Relaxed structures from a DFT study of a regular Hf-O bond near the interface of HfO2/nitrided SiO2 on Si(001)

They can include metastable forms and reference structures, such as a clean host or a free molecule. Learned potentials proposed many of the starting structures, and made any amorphous part.

A reaction's end (FH5Hf33N8O122Si124), relaxed in r2SCAN:
293
Lattice="10.8885 0 0 0 10.8885 0 0.129 1.8907 38.3862" pbc="T T T"
O 0.24 6.124 -0.001
O 2.256 8.241 0.046
Si 6.526 1.27 0.285
Si 1.676 2.244 0.253
Si 9.962 4.999 0.347
Si 7.023 7.485 0.32
Si 9.157 9.782 0.327
Si 4.716 10.574 0.41
Si 3.85 4.458 0.503
Si 1.225 7.175 0.809
Si 2.819 0.579 1.511
Si 5.545 3.165 1.497
Si 0.058 3.28 1.632
Si 8.24 5.975 1.635
Si 5.482 8.703 1.64
Si 8.124 0.432 1.767
Si 10.771 8.762 1.762
Si 2.73 5.875 1.983
Si 6.858 4.562 2.924
Si 1.414 10.125 2.933
Si 4.123 1.905 2.981
Si 9.557 1.888 2.964
Si 9.47 7.349 3.118
Si 4.142 7.37 3.073
Si 6.8 9.965 3.14
Si 1.322 4.516 3.208
Si 0.059 0.559 4.343
Si 8.195 3.24 4.348
Si 5.424 0.514 4.386
Si 5.526 5.958 4.353
Si 2.728 8.738 4.363
Si 2.775 3.193 4.451
Si 10.859 5.971 4.451
Si 8.154 8.666 4.508
Si 6.818 1.88 5.711
Si 4.136 4.617 5.727
Si 1.383 7.352 5.736
Si 9.576 10.073 5.726
Si 1.389 1.858 5.796
Si 9.509 4.593 5.785
Si 6.817 7.292 5.825
Si 4.075 10.065 5.775
Si 8.186 0.529 7.072
Si 5.474 3.243 7.092
Si 10.907 3.246 7.129
Si 2.76 5.978 7.076
Si 5.44 8.69 7.132
Si 10.901 8.698 7.097
Si 2.73 0.507 7.166
Si 8.183 5.95 7.174
Si 4.105 1.907 8.484
Si 9.512 1.878 8.461
Si 1.402 4.629 8.463
Si 6.796 4.597 8.488
Si 4.092 7.316 8.48
Si 9.579 7.327 8.499
Si 1.347 10.028 8.483
Si 6.84 10.065 8.467
Si 10.87 0.515 9.811
Si 5.477 0.55 9.835
Si 8.175 3.262 9.82
Si 2.688 8.638 9.809
Si 8.187 8.679 9.833
Si 2.75 3.284 9.851
Si 0.081 5.98 9.871
Si 5.442 5.951 9.852
Si 1.324 1.914 11.134
Si 4.049 10.02 11.078
Si 6.799 1.977 11.211
Si 9.57 4.598 11.165
Si 6.838 7.29 11.189
Si 9.566 10.016 11.197
Si 4.075 4.654 11.277
Si 1.454 7.293 11.309
Si 5.345 8.617 12.429
Si 2.682 11.394 12.389
Si 8.197 11.461 12.438
Si 5.442 3.344 12.649
Si 10.906 3.269 12.567
Si 8.257 5.945 12.555
Si 0.059 8.658 12.599
Si 2.819 5.982 12.8
Si 6.691 10.116 13.546
Si 3.939 1.895 13.761
Si 9.531 1.846 13.873
Si 1.439 10.055 13.875
Si 6.863 4.715 14.041
Si 9.625 7.291 13.986
Si 1.35 4.588 14.073
Si 4.282 7.355 14.188
Si 7.789 8.5 14.697
Si 5.163 11.224 14.918
Si 8.371 3.374 15.216
Si 0.197 11.544 15.172
Si 2.402 2.855 15.269
Si 6.45 6.72 15.333
Si 3.031 9.029 15.281
Si 10.603 5.627 15.472
O 9.494 4.461 15.623
O 4.161 10.159 15.65
O 1.26 1.759 15.774
H 7.881 9.143 16.006
O 5.868 1.215 16.064
O 10.333 10.707 16.353
H 3.107 3.345 16.476
O 7.864 2.763 16.644
O 2.341 8.595 16.702
O 7.209 6.739 16.88
O 10.877 5.9 17.076
Si 6.965 1.529 17.178
O 7.876 11.103 17.366
Si 9.327 10.398 17.572
O 9.184 8.754 17.68
O 2.394 6.244 17.805
O 4.578 7.84 17.815
Si 7.954 7.727 17.987
Si 2.956 7.751 17.959
Si 0.958 5.699 18.362
O 6.096 1.992 18.46
O 6.862 8.775 18.541
O 1.431 4.17 18.794
O 9.914 11.219 18.842
O 4.231 3.922 18.878
Si 5.467 8.249 19.121
Si 5.664 3.279 19.316
O 8.308 6.715 19.258
H 0.178 8.128 19.271
F 0.207 9.079 19.255
N 2.641 8.182 19.543
N 6.906 4.33 19.612
Si 2.814 4.177 19.674
O 0.351 6.491 19.674
O 2.716 10.984 19.864
O 5.756 6.892 19.98
O 4.907 9.463 20.022
Si 7.061 5.928 20.071
Si 3.3 9.528 20.3
Si 9.563 11.76 20.294
O 8.335 1.867 20.414
O 2.812 5.445 20.642
O 2.858 2.823 20.666
O 0.07 1.69 20.863
O 5.495 2.67 20.931
O 9.805 4.217 21.1
Hf 1.884 7.231 21.261
O 9.54 10.521 21.322
Hf 7.743 3.531 21.469
Hf 9.771 6.304 21.602
Hf 1.917 11.507 21.571
Si 4.089 2.718 21.744
N 7.614 5.705 21.685
O 10.825 8.169 21.722
Si 10.622 3.013 21.866
N 2.722 9.396 21.916
O 8.365 8.209 21.979
Si 9.635 9.179 22.176
O 0.685 5.806 22.322
O 3.606 1.35 22.488
O 1.108 3.258 22.616
O 9.363 2.506 22.761
O 4.083 3.925 22.824
O 3.024 6.699 22.93
O 5.493 8.165 23.055
Hf 7.125 7.144 23.253
O 7.023 3.402 23.414
Hf 2.169 4.878 23.45
O 1.367 11.278 23.5
O 9.253 6.318 23.68
Hf 3.667 8.512 23.709
O 9.71 9.621 23.74
O 1.465 8.343 24.331
Hf 3.084 1.248 24.581
O 4.952 2.092 24.631
Hf 8.383 2.295 24.558
Hf 5.364 4.109 24.563
O 6.393 5.875 24.761
O 7.117 11.566 24.759
O 2.061 2.999 25.041
O 1.099 5.617 25.009
Hf 0.576 9.975 24.95
O 3.611 10.256 25.045
O 7.529 8.277 25.055
O 9.831 11.821 25.095
O 9.932 3.643 25.205
O 3.627 4.9 25.166
Hf 8.325 10.088 25.34
Hf 9.959 5.624 25.38
O 3.757 7.637 25.564
Hf 0.348 2.268 25.977
Hf 1.95 7.212 26.026
O 1.515 11.479 26.007
O 9.954 9.456 26.283
Hf 5.794 1.399 26.48
O 7.734 2.569 26.452
Hf 6.934 6.846 26.543
O 5.356 3.574 26.623
O 3.669 1.601 26.704
O 8.494 5.705 26.651
O 1.429 9.053 26.778
Hf 3.238 3.757 26.859
O 10.876 6.679 27.066
Hf 3.079 10.379 27.203
O 5.614 8.185 27.332
O 7.714 10.879 27.271
O 10.242 1.783 27.639
O 1.418 3.207 27.594
O 5.11 10.623 27.563
O 2.626 5.924 27.664
O 5.856 5.753 27.917
O 8.122 8.2 28.007
Hf 10.11 8.49 28
Hf 8.304 1.796 28.279
O 6.227 1.939 28.434
Hf 6.592 9.541 28.538
Hf 4.406 7.168 28.607
O 3.103 8.783 28.639
O 1.938 11.222 28.669
O 3.896 3.8 28.847
Hf 5.95 3.904 28.807
Hf 0.911 5.735 28.889
Hf 0.739 1.961 29.206
O 7.938 3.594 29.329
O 10.325 10.025 29.268
O 0.576 7.674 29.371
O 10.718 4.072 29.519
O 5.625 8.308 29.834
Hf 1.544 9.592 29.939
O 9.541 1.699 29.993
O 4.635 6.051 30.321
O 7.385 10.484 30.273
O 2.058 5.657 30.396
O 2.003 2.868 30.607
Hf 3.434 4.367 30.806
O 5.54 3.584 30.893
Hf 9.309 3.693 30.896
O 0.862 11.599 30.943
O 8.826 5.594 31.111
O 3.037 9.793 31.162
Hf 9.738 10.91 31.22
Hf 5.475 7.463 31.721
O 0.194 9.274 31.652
Si 6.71 10.66 31.849
N 5.561 11.952 32.06
Si 6.056 2.663 32.155
O 7.742 2.765 32.306
O 0.15 4.106 32.339
Hf 1.193 2.258 32.402
N 5.725 9.377 32.378
Si 8.476 6.39 32.481
O 9.12 7.898 32.514
N 10.133 1.705 32.615
O 6.898 6.479 32.617
O 0.551 6.674 32.596
Hf 4.01 10.466 32.65
Si 10.717 8.129 32.721
N 8.174 10.971 32.661
O 3.096 3.859 32.82
O 4 6.944 32.893
Si 8.598 12.474 33.295
Si 10.886 5.352 33.363
O 5.587 3.437 33.505
O 2.614 12.045 33.492
O 9.287 5.575 33.649
O 2.923 9.479 33.991
Si 4.154 3.876 34.082
O 0.315 8.642 34.17
Si 3.974 6.799 34.495
O 1.053 2.528 34.844
O 0.717 5.056 34.786
Si 1.818 8.624 34.78
O 8.277 1.885 34.873
O 4.262 5.259 34.873
Si 2.504 1.754 35.015
O 2.484 7.165 35.017
O 3.686 2.812 35.217
O 5.14 7.698 35.211
Si 0.442 3.79 35.757
O 9.742 3.709 35.962
O 1.602 9.268 36.233
Si 8.68 2.533 36.321
O 2.507 11.675 36.264
O 4.251 9.72 36.618
Si 5.137 8.359 36.685
Si 2.733 10.2 36.876
O 7.392 3.114 37.145
O 1.215 3.728 37.155
O 6.583 8.746 37.292
O 9.559 12.411 37.262
H 9.585 6.377 37.433
H 4.614 12.113 37.38
O 4.45 7.279 37.652
O 2.907 5.281 38.27
O 8.245 10.501 38.257

A reaction's end (FH5Hf33N8O122Si124), relaxed in r2SCAN:
293
Lattice="10.8885 0 0 0 10.8885 0 0.129 1.8907 38.3862" pbc="T T T"
O 2.221 8.242 0.059
Si 1.647 2.226 0.25
Si 6.482 1.266 0.285
Si 9.919 4.982 0.324
Si 6.992 7.469 0.298
Si 9.114 9.775 0.32
Si 4.677 10.566 0.391
Si 3.813 4.446 0.487
Si 1.182 7.164 0.792
Si 2.784 0.562 1.502
Si 5.5 3.151 1.487
Si 0.015 3.261 1.609
Si 8.2 5.957 1.617
Si 5.44 8.686 1.609
Si 10.726 8.747 1.746
Si 8.075 0.415 1.762
Si 2.683 5.859 1.962
Si 9.514 1.872 2.941
Si 6.815 4.547 2.902
Si 1.37 10.107 2.911
Si 4.081 1.888 2.968
Si 4.098 7.355 3.042
Si 9.426 7.33 3.097
Si 6.749 9.942 3.121
Si 1.276 4.497 3.184
Si 10.902 0.539 4.315
Si 8.148 3.22 4.319
Si 5.478 5.94 4.321
Si 2.682 8.717 4.334
Si 5.378 0.492 4.366
Si 2.725 3.173 4.427
Si 10.812 5.95 4.426
Si 8.106 8.643 4.484
Si 6.774 1.859 5.683
Si 4.089 4.599 5.694
Si 1.337 7.331 5.705
Si 4.024 10.041 5.746
Si 9.531 10.052 5.694
Si 1.338 1.836 5.766
Si 9.459 4.57 5.753
Si 6.765 7.268 5.794
Si 8.141 0.504 7.038
Si 2.713 5.956 7.041
Si 2.675 0.481 7.131
Si 5.424 3.222 7.055
Si 10.852 3.22 7.092
Si 8.129 5.922 7.138
Si 5.386 8.662 7.096
Si 10.851 8.674 7.063
Si 9.466 1.849 8.428
Si 4.051 1.883 8.437
Si 1.346 4.605 8.413
Si 4.039 7.292 8.449
Si 1.299 10 8.45
Si 6.788 10.036 8.421
Si 6.743 4.572 8.453
Si 9.521 7.302 8.454
Si 5.422 0.519 9.776
Si 10.822 0.481 9.776
Si 8.121 3.232 9.777
Si 2.686 3.254 9.795
Si 5.387 5.924 9.818
Si 10.914 5.957 9.815
Si 2.638 8.614 9.781
Si 8.124 8.646 9.789
Si 4.01 10 11.04
Si 1.283 1.879 11.093
Si 9.522 4.574 11.105
Si 9.507 9.976 11.146
Si 6.738 1.934 11.15
Si 4.002 4.62 11.217
Si 6.776 7.266 11.159
Si 1.385 7.266 11.26
Si 5.288 8.601 12.41
Si 2.651 11.371 12.357
Si 8.137 11.42 12.376
Si 10.848 3.235 12.499
Si 8.205 5.908 12.498
Si 5.36 3.288 12.567
Si 10.881 8.627 12.558
Si 2.742 5.946 12.737
Si 6.649 10.101 13.538
Si 9.462 1.816 13.79
Si 3.907 1.857 13.758
Si 1.382 10.033 13.812
Si 6.767 4.655 13.919
Si 9.578 7.242 13.95
Si 1.292 4.537 14.003
Si 4.154 7.337 14.134
Si 7.698 8.408 14.624
Si 5.119 11.176 14.926
Si 8.253 3.316 15.112
Si 0.139 11.534 15.079
Si 2.345 2.832 15.229
Si 6.289 6.646 15.157
Si 2.924 9.013 15.271
Si 10.534 5.531 15.396
O 9.368 4.423 15.456
O 4.101 10.1 15.607
O 1.193 1.739 15.714
H 7.719 8.934 16.027
O 5.83 1.056 16.139
O 10.255 10.677 16.232
H 3.019 3.338 16.448
O 7.766 2.732 16.556
O 7.035 6.679 16.7
O 2.208 8.676 16.7
O 10.768 5.67 17.01
Si 6.935 1.501 17.195
Si 9.364 10.413 17.541
O 7.918 11.138 17.457
Si 7.835 7.807 17.633
O 9.178 8.769 17.666
O 2.113 6.374 17.849
O 4.342 7.765 17.873
Si 2.712 7.851 18.028
O 6.723 8.747 18.301
Si 0.787 5.603 18.358
O 6.077 1.996 18.465
O 1.487 4.177 18.826
O 8.288 6.629 18.827
O 10.127 11.151 18.766
O 4.296 4 18.887
H 9.297 6.53 19.014
Si 5.404 8.175 19.02
Si 5.706 3.301 19.322
N 7.009 4.291 19.578
O 10.749 6.213 19.562
N 2.342 8.389 19.569
Si 2.882 4.311 19.684
O 5.867 6.85 19.838
Si 7.148 5.891 19.983
O 4.871 9.329 19.995
O 2.863 11.093 19.97
Si 9.676 11.722 20.21
O 8.491 1.894 20.283
Si 3.289 9.568 20.326
O 2.882 5.69 20.486
O 2.937 3.028 20.758
F 8.961 8.019 20.764
O 0.17 1.591 20.906
O 5.563 2.721 20.937
O 9.488 10.416 21.092
O 9.9 4.111 21.229
Hf 1.981 7.326 21.43
Hf 7.854 3.492 21.456
N 7.777 5.784 21.566
Hf 9.954 6.191 21.606
Hf 2.038 11.561 21.69
Si 4.182 2.817 21.793
O 10.938 8.082 21.848
Si 10.682 2.869 21.963
Si 9.622 9.11 22.015
N 2.831 9.403 21.981
O 0.881 5.719 22.283
O 3.725 1.448 22.538
O 9.371 2.311 22.734
O 1.151 3.151 22.725
O 8.156 8.832 22.8
O 4.213 3.996 22.896
O 3.083 6.703 23.052
O 5.493 8.029 23.125
Hf 7.157 7.076 23.323
O 7.14 3.418 23.393
O 10.142 9.853 23.444
Hf 2.266 4.84 23.582
O 1.597 11.317 23.6
O 9.322 6.351 23.658
Hf 3.733 8.522 23.864
O 1.577 8.414 24.413
Hf 8.449 2.209 24.587
Hf 8.438 9.827 24.647
Hf 3.236 1.28 24.678
O 5.132 2.058 24.711
Hf 5.486 4.088 24.68
O 6.51 5.827 24.831
O 7.287 11.43 24.786
O 1.15 5.659 25.05
Hf 0.628 10.071 24.982
O 2.185 3.054 25.078
O 7.503 8.156 25.146
O 3.747 10.28 25.142
O 10.019 11.869 25.066
O 9.996 3.66 25.156
O 3.741 4.935 25.216
Hf 9.987 5.634 25.393
O 3.763 7.679 25.736
Hf 0.431 2.318 25.979
O 9.823 9.347 26.003
Hf 1.916 7.281 26.113
O 1.614 11.531 26.067
O 7.73 2.619 26.409
Hf 5.869 1.386 26.624
O 5.377 3.604 26.711
O 8.562 5.638 26.7
Hf 7.039 6.852 26.669
O 3.751 1.626 26.77
Hf 3.289 3.844 26.942
O 1.296 9.131 26.86
O 10.879 6.717 27.062
Hf 3.128 10.428 27.281
O 5.705 8.234 27.381
O 10.279 1.878 27.626
O 1.475 3.225 27.627
O 7.688 11.065 27.56
O 2.599 5.929 27.697
O 5.124 10.649 27.721
Hf 10.168 8.625 27.884
O 5.855 5.789 27.955
O 8.202 8.202 28.031
Hf 8.344 1.944 28.274
O 6.244 2.066 28.518
Hf 4.445 7.247 28.611
O 3.077 8.801 28.637
Hf 6.701 9.585 28.584
O 1.979 11.265 28.727
O 3.884 3.845 28.924
Hf 5.939 3.993 28.935
Hf 0.878 5.79 28.928
Hf 0.747 1.995 29.217
O 10.348 10.116 29.21
O 0.541 7.746 29.338
O 7.931 3.709 29.416
O 10.715 4.109 29.547
O 5.622 8.352 29.874
O 9.532 1.746 29.987
Hf 1.504 9.621 29.958
O 4.653 6.065 30.312
O 2.03 5.732 30.436
O 7.475 10.393 30.414
O 1.99 2.909 30.636
Hf 3.4 4.437 30.86
O 5.484 3.616 30.994
Hf 9.322 3.719 30.954
O 0.835 11.622 30.968
O 8.867 5.634 31.18
O 2.995 9.75 31.206
Hf 9.675 10.952 31.207
O 10.984 9.292 31.628
Hf 5.479 7.47 31.736
Si 6.726 10.632 31.938
N 5.564 11.93 32.074
Si 6.019 2.651 32.208
O 7.696 2.793 32.342
Hf 1.177 2.285 32.409
O 0.178 4.158 32.37
Si 8.467 6.402 32.547
N 5.711 9.366 32.458
N 10.082 1.806 32.57
O 6.884 6.463 32.645
O 9.072 7.923 32.628
O 0.518 6.729 32.654
Hf 3.998 10.469 32.657
N 8.183 10.994 32.746
Si 10.67 8.181 32.752
O 3.063 3.867 32.865
O 3.991 6.893 32.877
Si 8.578 12.525 33.31
Si 10.881 5.386 33.404
O 2.583 12.053 33.505
O 5.538 3.362 33.591
O 9.28 5.578 33.712
O 2.951 9.506 34.049
Si 4.112 3.86 34.131
O 0.325 8.743 34.163
Si 3.949 6.781 34.48
O 0.713 5.062 34.824
Si 1.82 8.636 34.779
O 8.271 1.937 34.891
O 0.989 2.51 34.859
O 4.245 5.254 34.904
Si 2.447 1.744 35.031
O 2.449 7.155 34.966
O 5.098 7.699 35.202
O 3.602 2.823 35.275
Si 0.416 3.789 35.77
O 9.72 3.748 36.017
Si 8.656 2.567 36.339
O 1.614 9.205 36.268
O 2.451 11.645 36.267
Si 5.111 8.348 36.675
O 4.245 9.723 36.659
Si 2.716 10.184 36.888
O 7.358 3.135 37.158
O 1.197 3.688 37.164
O 6.567 8.715 37.275
O 9.523 12.425 37.273
H 9.541 6.366 37.411
H 4.569 12.122 37.359
O 4.426 7.264 37.644
O 8.211 10.489 38.242
O 2.87 5.268 38.263
O 0.322 8.004 38.376

A reaction's end (FH5Hf33N8O122Si124), relaxed in r2SCAN:
293
Lattice="10.8885 0 0 0 10.8885 0 0.129 1.8907 38.3862" pbc="T T T"
O 0.241 6.118 0.002
O 2.251 8.241 0.046
Si 6.526 1.264 0.29
Si 1.674 2.241 0.254
Si 7.022 7.478 0.324
Si 9.157 9.777 0.329
Si 9.964 4.992 0.351
Si 4.717 10.567 0.415
Si 3.852 4.452 0.506
Si 1.225 7.171 0.809
Si 2.818 0.574 1.513
Si 5.546 3.158 1.502
Si 0.06 3.274 1.638
Si 8.24 5.968 1.64
Si 5.483 8.697 1.646
Si 8.125 0.426 1.772
Si 10.771 8.756 1.766
Si 2.731 5.871 1.984
Si 6.859 4.554 2.929
Si 1.415 10.118 2.936
Si 4.123 1.897 2.985
Si 9.559 1.88 2.969
Si 9.471 7.342 3.122
Si 4.144 7.362 3.078
Si 6.802 9.957 3.145
Si 1.325 4.511 3.213
Si 0.062 0.55 4.349
Si 5.426 0.506 4.39
Si 8.196 3.231 4.352
Si 5.528 5.95 4.358
Si 2.729 8.731 4.367
Si 2.777 3.186 4.455
Si 10.86 5.964 4.456
Si 8.157 8.658 4.514
Si 6.821 1.87 5.716
Si 4.139 4.608 5.734
Si 1.385 7.345 5.739
Si 9.58 10.064 5.734
Si 1.391 1.85 5.801
Si 9.511 4.584 5.788
Si 6.819 7.283 5.831
Si 4.077 10.056 5.779
Si 8.19 0.52 7.079
Si 5.476 3.231 7.097
Si 10.909 3.237 7.133
Si 2.762 5.971 7.081
Si 5.441 8.681 7.136
Si 10.905 8.687 7.105
Si 2.733 0.497 7.171
Si 8.185 5.938 7.18
Si 4.106 1.896 8.492
Si 9.518 1.868 8.47
Si 1.402 4.621 8.465
Si 6.8 4.582 8.492
Si 4.095 7.307 8.486
Si 9.584 7.313 8.504
Si 1.353 10.018 8.491
Si 6.841 10.056 8.471
Si 5.48 0.54 9.844
Si 10.879 0.506 9.82
Si 8.18 3.251 9.829
Si 2.694 8.629 9.821
Si 8.189 8.666 9.832
Si 2.748 3.277 9.853
Si 5.442 5.934 9.852
Si 0.085 5.967 9.881
Si 1.332 1.909 11.146
Si 4.056 10.01 11.093
Si 6.803 1.966 11.22
Si 9.577 4.581 11.18
Si 6.843 7.27 11.182
Si 9.569 10.001 11.194
Si 4.069 4.644 11.281
Si 1.459 7.281 11.317
Si 5.353 8.585 12.427
Si 2.697 11.4 12.403
Si 8.2 11.439 12.439
Si 10.908 3.251 12.591
Si 8.26 5.935 12.558
Si 0.06 8.648 12.599
Si 5.436 3.335 12.65
Si 2.818 5.967 12.815
Si 6.699 10.082 13.537
Si 3.958 1.891 13.796
Si 9.53 1.808 13.891
Si 1.435 10.059 13.861
Si 6.848 4.714 14.037
Si 9.627 7.281 13.989
Si 1.347 4.577 14.1
Si 4.291 7.341 14.196
Si 7.813 8.505 14.728
Si 5.192 11.194 14.916
Si 8.346 3.351 15.188
Si 3.031 9.033 15.245
Si 0.205 11.524 15.207
Si 2.408 2.849 15.296
Si 6.473 6.718 15.352
Si 10.58 5.613 15.488
O 9.468 4.441 15.581
O 4.167 10.151 15.646
O 1.272 1.743 15.787
H 7.964 9.154 16.035
O 5.999 1.102 16.057
O 10.364 10.701 16.416
H 3.111 3.337 16.503
O 2.273 8.624 16.631
O 7.869 2.776 16.672
O 7.257 6.716 16.889
O 10.782 5.88 17.096
Si 6.997 1.506 17.224
O 7.978 11.158 17.532
Si 9.395 10.374 17.66
H 9.062 3.306 17.839
O 2.264 6.298 17.798
O 4.448 7.816 17.823
O 9.233 8.739 17.798
Si 2.813 7.802 17.934
Si 7.969 7.718 18.014
O 6.062 1.99 18.442
F 9.851 3.31 18.351
Si 0.869 5.673 18.386
O 6.808 8.744 18.471
O 1.462 4.17 18.761
O 4.246 3.953 18.858
O 10.065 11.007 18.991
Si 5.415 8.209 19.067
Si 5.661 3.287 19.307
O 8.295 6.721 19.296
N 2.389 8.342 19.456
Si 2.826 4.231 19.644
N 6.928 4.313 19.573
O 0.268 6.375 19.735
O 5.724 6.856 19.92
O 2.737 11.077 19.856
O 4.826 9.398 19.975
Si 7.033 5.908 20.064
Si 3.224 9.575 20.24
Si 9.584 11.752 20.331
O 8.348 1.856 20.36
O 2.823 5.542 20.558
O 2.86 2.907 20.672
O 0.081 1.697 20.888
O 5.49 2.689 20.921
O 9.784 4.221 21.13
Hf 1.817 7.266 21.199
O 9.468 10.588 21.437
Hf 7.753 3.52 21.458
Hf 9.758 6.32 21.499
O 10.787 8.236 21.607
Hf 1.927 11.533 21.584
Si 4.085 2.765 21.74
N 7.581 5.695 21.672
Si 10.615 3.022 21.881
N 2.691 9.435 21.873
O 8.342 8.217 21.965
Si 9.606 9.189 22.186
O 0.66 5.865 22.311
O 3.599 1.402 22.49
O 1.093 3.304 22.628
O 9.348 2.486 22.748
O 4.089 3.978 22.812
O 2.994 6.739 22.873
O 5.485 8.158 23.037
Hf 7.126 7.14 23.245
O 7.019 3.4 23.402
Hf 2.156 4.934 23.428
O 1.363 11.303 23.507
O 9.231 6.335 23.657
Hf 3.654 8.527 23.669
O 9.711 9.573 23.764
O 1.455 8.362 24.312
Hf 3.076 1.267 24.587
O 4.947 2.108 24.627
Hf 8.374 2.297 24.554
Hf 5.358 4.124 24.554
O 6.389 5.879 24.759
O 7.111 11.565 24.761
O 1.09 5.639 24.992
Hf 0.572 9.989 24.952
O 3.597 10.271 25.033
O 2.053 3.014 25.054
O 7.51 8.288 25.058
O 9.827 11.825 25.085
O 9.92 3.654 25.188
O 3.617 4.917 25.151
Hf 9.945 5.643 25.347
Hf 8.32 10.088 25.345
O 3.753 7.644 25.51
Hf 0.336 2.285 25.976
Hf 1.952 7.231 26.005
O 1.505 11.498 26.013
O 9.955 9.481 26.302
Hf 5.788 1.41 26.474
O 7.729 2.568 26.452
Hf 6.921 6.853 26.539
O 5.345 3.589 26.619
O 8.492 5.726 26.636
O 3.664 1.614 26.702
Hf 3.226 3.775 26.846
O 1.441 9.068 26.759
O 10.873 6.7 27.049
Hf 3.071 10.394 27.196
O 5.59 8.187 27.328
O 7.709 10.881 27.275
O 10.231 1.797 27.64
O 1.407 3.229 27.597
O 2.63 5.937 27.643
O 5.104 10.631 27.551
O 5.849 5.761 27.921
O 8.103 8.204 28.006
Hf 10.09 8.49 28.001
Hf 8.296 1.791 28.282
O 6.218 1.944 28.43
Hf 6.574 9.547 28.532
Hf 4.395 7.171 28.613
O 3.094 8.792 28.634
O 1.929 11.232 28.667
O 3.884 3.807 28.844
Hf 5.934 3.909 28.799
Hf 0.908 5.745 28.864
Hf 0.733 1.968 29.205
O 7.928 3.606 29.314
O 10.316 10.029 29.27
O 0.568 7.679 29.361
O 10.7 4.104 29.506
O 5.616 8.312 29.834
Hf 1.536 9.595 29.932
O 9.539 1.715 30.006
O 4.63 6.054 30.327
O 7.363 10.498 30.259
O 2.057 5.666 30.374
O 1.98 2.883 30.607
Hf 3.424 4.372 30.801
O 5.54 3.59 30.888
Hf 9.284 3.73 30.864
O 0.861 11.601 30.94
O 8.799 5.622 31.111
O 3.026 9.793 31.161
Hf 9.739 10.912 31.228
O 0.191 9.269 31.648
Hf 5.463 7.47 31.723
Si 6.696 10.669 31.837
N 5.552 11.962 32.056
Si 6.061 2.669 32.15
O 7.752 2.764 32.303
O 0.113 4.091 32.34
Hf 1.178 2.25 32.406
N 5.714 9.385 32.371
Si 8.459 6.405 32.492
O 9.113 7.908 32.527
O 6.883 6.495 32.635
O 0.534 6.662 32.588
Hf 4.001 10.472 32.645
N 10.148 1.651 32.662
Si 10.714 8.125 32.719
N 8.159 10.969 32.651
O 3.095 3.865 32.817
O 3.988 6.954 32.896
Si 8.595 12.461 33.3
Si 10.865 5.344 33.36
O 5.593 3.448 33.498
O 2.612 12.048 33.491
O 9.269 5.578 33.651
O 2.925 9.483 33.995
Si 4.157 3.88 34.075
O 0.319 8.634 34.167
Si 3.971 6.801 34.497
O 0.703 5.053 34.781
Si 1.819 8.626 34.78
O 8.262 1.877 34.878
O 1.058 2.53 34.85
O 4.261 5.261 34.871
Si 2.509 1.758 35.014
O 2.484 7.169 35.028
O 3.694 2.813 35.211
O 5.14 7.698 35.214
Si 0.437 3.789 35.755
O 9.737 3.7 35.961
O 1.596 9.276 36.231
Si 8.674 2.525 36.321
O 2.517 11.679 36.266
O 4.247 9.714 36.627
Si 5.136 8.355 36.688
Si 2.731 10.202 36.875
O 7.391 3.108 37.152
O 1.208 3.736 37.157
O 6.582 8.743 37.296
O 9.555 12.404 37.264
H 9.586 6.368 37.439
H 4.619 12.105 37.385
O 4.456 7.271 37.657
O 2.91 5.275 38.276
O 8.245 10.493 38.265
